formula & case & method & remark & lower limit of log10 of the uptake rate on oxidized Cu over that on SiO$_2$ at 150 °C & lower limit of log10 of the uptake rate on oxidized Cu over that on SiO$_2$ at 250 °C & upper limit of the common logarithm of the ratio of the uptake rate on oxidized copper to that on SiO$_2$ at 150 °C & upper limit of the common logarithm of the ratio of the uptake rate on oxidized copper to that on SiO$_2$ at 250 °C \\
\hline
Cu2O(100) with 5.6 bridging OH per nm² (a model of copper's native oxide) versus amorphous SiO2 with 4.1 OH per nm² & initial uptake of tricarbonyl(trimethylenemethane)ruthenium after the inhibitor (dimethylamino)trimethylsilane (100 Pa; a layer with a one-molecule gap in each cell wherever it stays), precursor at 10 Pa & transition-state theory on r2SCAN+rVV10 (no better than guessing on published processes) & this method missed its lab check on sticking probabilities; first steps on ideal surfaces, not a film's selectivity; one patch of a glass that a learned potential made; the limits are for a further step that takes 1 s or no time; the reference surface relaxed to a lower form; the slab has a lower form; this approach missed its lab check on selectivity; uptake on SiO2 is rough; uptake on oxidised Cu may be too low & 0.4 & 0.1 & 7.3 & 7.8 \\